First-principles data

1. B2S2O9 [C2], at 300 K: r²SCAN+rVV10 phonon frequency at which cumulative κ_lat reaches 50% of the total 119 1/cm, phonon frequency at which cumulative κ_lat reaches 90% of the total 359 1/cm